Computed values

With rev-vdW-DF2, we obtain for the reaction Ru(acac)2(CO)2* + O* → Ru(CH3C(O)CHC(CH2)O)(acac)(CO)2* + OH* on Ru(10-15) (acac: acetylacetonate) (remark: this method puts whole depositions too far uphill) a ΔE$_{r}$ (each adsorbed species calculated separately) of -1.80 eV.
Calculations on the etch step (*O)2Si(CH3)2 + HF(g) + H2O(g) → (*O)SiF(CH3)2 + *OH + H2O(g) (HF breaking the Si-O back bond, with H2O as the proton's relay) on amorphous SiO$_{2}$ functionalized with Si-CH$_{3}$ at 4.1 groups per nm² (reacting Si: initial d(Si-O) = 1.64, 1.65 Å, d(Si-C) = 1.84, 1.85 Å, 1.65 Å bond broken, 1.45 nm² supercell) with HSE06-D3(BJ)//r²SCAN+rVV10 (remark: not checked against measurements; may include the release of crowding strain; one patch of a glass that a learned potential made; one site of one small amorphous model) yield an E$_{rxn}$ (non-interacting products minus non-interacting reactants) of -0.62 eV and a reaction energy ΔE$_{r}$ (free reactants to adsorbed products, desorption excluded) of -0.80 eV.
With optB88-vdW//rev-vdW-DF2, we obtain for MoF$_{6}$* + B* → MoF$_{5}$* + BF* over Mo(110) at an B precoverage of 23.2 per nm² (surface cell area 1.12 nm²) (remark: this method puts whole depositions too far uphill; a ligand has nearly left the adsorbed molecule) a ΔE$_{r}$ (each adsorbed species calculated separately) of -1.98 eV.
Calculations on the surface reaction C$_{2}$H$_{5}$_ads → CH$_{3}$_ads + CH$_{2}$_ads at the N/Ti-terminated (100) surface of TiN with optB88-vdW//rev-vdW-DF2 (remark: not checked against measurements) yield a ΔE$_{r}$ (each adsorbed species calculated separately) of 1.30 eV.